DFT results

Formula & System & Method & Remark & Result \\
\hline
amorphous In-Ga-O with In:Ga = 1:5 & Ga atom (bonded to 5 O; 3.51 Å from the defect) at an O vacancy with one H 4.1 Å away (charge +1; as H on metal; the missing O was bonded to 3 Ga; the metals nearest to the vacant site are Ga at 2.2 Å, Ga at 2.6 Å, Ga at 2.9 Å, Ga at 3.1 Å and Ga at 3.1 Å) & LAK on r2SCAN geometries & such values missed their lab check; a learned potential made the glass & C_Q(⁷¹Ga) -14.4 MHz \\
amorphous Ga-Zn-O with Ga:Zn = 2:1 & Ga atom (neighbours O at 1.84, 1.90 and 1.94 Å; H at 1.56 Å; nearest metal Ga at 2.98 Å; 1.56 Å from the defect) at an O vacancy holding one H (charge +1; as H on metal; the missing O was bonded to 3 Ga; nearest metals Ga at 1.6 Å, Ga at 2.7 Å, Ga at 3.2 Å, Ga at 3.4 Å and Zn at 3.4 Å) & LAK on r2SCAN geometries & such values missed their lab check; a learned potential made the glass; the sign means little, as η is near 1 & C_Q(⁷¹Ga) -27.9 MHz; quadrupole asymmetry parameter η 0.92 \\